Calculated properties

Task: estimate the r2SCAN result for aluminum-site magnesium (MgAl) in sapphire (alumina) (charge state -1) (remark: such values missed their lab check, which had only other elements).
Answer: Al 2p initial-state CLS (binding-energy scale, perfect-crystal reference) of one atom at a distance of 2.7 Å from the defect centre -0.57 eV, ΔE_B(Al 2p) relative to the perfect crystal (initial state, mean of 3 atoms 2.8 Å from the defect centre) -0.48 eV and ΔE_B(Al 2p) relative to the perfect crystal (initial state, mean of 3 atoms 3.2 Å from the defect centre) -0.45 eV

Task: estimate the r2SCAN result for antisite aluminum on the nitrogen sublattice (AlN) in wurtzite aluminum nitride (P63mc) (charge state +2) (remark: such values missed their lab check, which had only other elements).
Answer: initial-state ΔE_B(Al 2p), defective minus perfect crystal, for a single atom 3.4 Å from the defect centre (lower signed value of 2 site types there) 0.84 eV, initial-state Al 2p core-level binding energy shift relative to the pristine crystal for an atom 3.4 Å from the defect center (higher value of 2 inequivalent site types at that distance) 1.12 eV, initial-state ΔE_B(Al 2p), defective minus perfect crystal, for a single atom 4.4 Å from the defect centre (lower signed value of 2 site types there) 1.28 eV and initial-state Al 2p core-level binding energy shift relative to the pristine crystal for an atom 4.4 Å from the defect center (higher value of 2 inequivalent site types at that distance) 1.55 eV